Simulation summary

trigonal Al3N2As (P3m1, No. 156), Li_{i}⁰, 36-atom cell by DFT-HSE06 → density of states within about 0.4 eV of the Fermi level 0.081 states/eV per atom
ZrNbGa (I4/mmm), Zn substituting for Ga, 1 in 10 by DFT-HSE06 → density of states within about 0.4 eV of the Fermi level 0.649 states/eV per atom
tetragonal MoFeRhNi (I-4m2, No. 119), Mo_{Ni}⁰, 36-atom cell by DFT-PBEsol → density of states within about 0.4 eV of the Fermi level 0.913 states/eV per atom, spin polarisation near the Fermi level -12.03 %, net spin moment of the cell 18.15 μB, largest spin moment on one atom 2.126 μB
monoclinic Ta2W2Se7Te (Pm, No. 6) by r²SCAN+rVV10 → density of states within about 0.4 eV of the Fermi level 0.419 states/eV per atom
6R-tantalum disulfide (R3m, No. 160), Pt_{Ta} (site 1 of 2), 1 in 8 by r²SCAN+SOC → density of states within about 0.4 eV of the Fermi level 0.493 states/eV per atom
ScHfN2 (R-3m) by OFR2 → density of states within about 0.4 eV of the Fermi level 0.214 states/eV per atom
V5GaGe2 (C2/c), neutral Ge-on-Ga antisite, 32-atom cell by SG4 → density of states within about 0.4 eV of the Fermi level 0.832 states/eV per atom
orthorhombic diniobium carbide (Pnma, No. 62), B_{C}, 1 in 8 by HISS → density of states within about 0.4 eV of the Fermi level 0.292 states/eV per atom
orthorhombic TaNbW2Co6Ni6 (Imm2, No. 44) by SG4 → density of states within about 0.4 eV of the Fermi level 0.711 states/eV per atom
orthorhombic HfFeB4 (Cmmm, No. 65), N_{B} (site 2 of 3), 1 in 16 by DFT (LDA) → density of states within about 0.4 eV of the Fermi level 0.380 states/eV per atom
HfPd12In3 (P4/mmm), Ag substituting for Pd (site 2 of 5), 1 in 24 by DFT-PBEsol → density of states within about 0.4 eV of the Fermi level 0.601 states/eV per atom
tetragonal TaMnGa2 (P4/mmm, No. 123), V_{Ga}⁰, 32-atom cell by DFT-r2SCAN → density of states within about 0.4 eV of the Fermi level 0.472 states/eV per atom, spin polarisation near the Fermi level -14.05 %, largest spin moment on one atom 3.639 μB
tetragonal ZrIrGa5 (P4/mmm, No. 123) by optB88-vdW → density of states within about 0.4 eV of the Fermi level 0.381 states/eV per atom
trigonal Y3CuAl3Si2 (P31m, No. 157), Sn_{Al}, 1 in 9 by r²SCAN+SOC → density of states within about 0.4 eV of the Fermi level 0.363 states/eV per atom
rhombohedral MnSnIn4S8 (R3m, No. 160) by DFT-r2SCAN (remark: not the ground state) → density of states within about 0.4 eV of the Fermi level 0.127 states/eV per atom, spin polarisation near the Fermi level 20.40 %, largest spin moment on one atom 4.279 μB
tetragonal CaLa2Bi9 (P4/mmm, No. 123), B_{i}⁰, 24-atom cell by r²SCAN+D3(BJ) → density of states within about 0.4 eV of the Fermi level 0.470 states/eV per atom